- Ho2Zn17 (space group R-3m): DFT-r2SCAN B0 97 GPa
- SrMg11 (space group No. 141): DFT-r2SCAN reflectance at 450 nm 85 %, reflectance at 550 nm 84 %, reflectance at 633 nm 84 %, reflectance at 650 nm 84 %
- CuMg14AlO16 (space group No. 123): DFT-r2SCAN energy offset between the first and second valence bands 0.68 eV
- Ca4Pt3Au (space group No. 25): DFT-r2SCAN optical dielectric constant (real part, 633 nm) 4.2, ε″(633 nm) 17
- Y3Ir2 (space group P-3m1): DFT-r2SCAN Y-4d N(EF) per eV per Y atom 0.60, Ir-5d N(EF) per eV per Ir atom 0.13
- SrZnAsCl (space group No. 166): r²SCAN+rVV10 shifted to the HSE06 gap n(E ⊥ c) at 589 nm 3.18, c-axis refractive index at 589 nm 2.59
- RbAmO2 (space group No. 194): DFT-r2SCAN mean atoms-in-molecules (AIM) charge on Rb 0.80 e, mean atoms-in-molecules (AIM) charge on Am 1.96 e, mean atoms-in-molecules (AIM) charge on O -1.38 e
- MgZnMo2N4 (space group No. 164): DFT-r2SCAN electron density-of-states effective mass 2.7 mₑ, effective density of states for electrons at T = 300 K 1.1e+20 cm⁻³, E_CB2 − E_CB1 0.93 eV, effective mass (holes) 0.68 mₑ, density of states effective mass of holes 0.69 mₑ, effective density of states in the valence band at 300 K 1.4e+19 cm⁻³